Calculations on tetragonal Ag₃VS₄ [P4₂/n] with r²SCAN+rVV10 yield a net moment of 0.00 μB per atom.
With r2SCAN meta-GGA, we obtain for orthorhombic Sr₇V₂H₂O₉ [Immm] a net moment of 0.00 μB per atom.